Calculated properties

A C atom (in CH3AlCl; bonded to 3 H and Al) of reacted AlMe2Cl (split into CH3AlCl (on Ga and N) and CH3 (on Ga)) on bare GaN(10-10) (coverage 1.01 per nm²) was studied in PBEsol ΔSCF on r2SCAN+rVV10 geometries (remark: not checked against measurements; other products may be lower), where its C 1s CLS (reference: C bonded to 3 H and Al in AlMe2Cl gas) equals -1.47 eV.
A C atom (bonded to 3 H and O; one of 4 alike) of intact adsorbed Hf(OMe)4 on surface-hydroxylated m-ZrO2(-111) (4.5 OH_br/nm²) (adsorbate coverage of 0.75 per nm²) was studied in r2SCAN ΔSCF on r2SCAN+rVV10 geometries (remark: not checked against measurements; a bond of the surface opens), where its binding-energy shift of the C 1s photoemission line relative to C attached to 3 H and one O in gaseous tetramethoxyhafnium equals -0.70 eV, its initial-state part of the C 1s shift (relative to C bonded to 3 H and O in gaseous Hf(OMe)4) equals 0.21 eV and its final-state (screening) part of the C 1s shift (relative to C bonded to 3 H and O in gaseous Hf(OMe)4) equals -0.91 eV.
Within HSE06 ΔSCF on r2SCAN+rVV10 geometries, a C atom (in C3H9Si; bonded to 3 H and Si; one of 3 alike) of reacted SiMe3Cl (split into C3H9Si (on F) and Cl (on Zn)) on fluorinated wurtzite-phase ZnO(10-10) carrying 11.9 F/nm² (adsorbate coverage of 0.75 per nm²) (remark: not checked against measurements; the surface is metastable, as it has a lower form; other products may be lower) is found to have a C 1s XPS chemical shift vs. C bonded to 3 H and one Si in gas-phase TMCS of -0.08 eV.
Within r2SCAN ΔSCF on r2SCAN+rVV10 geometries, a C atom (bonded to 3 H and N; C-N 1.49 Å; one of 7 alike) of intact adsorbed Sn(NMe2)4 on bare β-Si3N4 (0001) surface (adsorbate coverage of 0.67 per nm²) (remark: not checked against measurements; the surface is metastable, as it has a lower form) is found to have a C 1s core-level shift (CLS) referenced to C with 3 H and one N as bonded neighbors in the isolated Sn(NMe2)4 molecule of 0.56 eV, an initial-state contribution to the C 1s core-level shift relative to C bonded to 3 H and N in gas-phase Sn(NMe2)4 of 1.75 eV and a screening part of the carbon 1s chemical shift, ref. C bound to 3 H and N in gaseous TDMASn of -1.19 eV.